amorphous InGaZnO4 with 6.9 OH per nm², reaction O-H* + GaCl3 → O-GaCl2* + HCl (first ligand exchange), 1.16 nm² cell by r2SCAN+rVV10 (remark: one patch of a glass that a learned potential made) -> d(Ga–O) of the new bond in the product 1.86 Å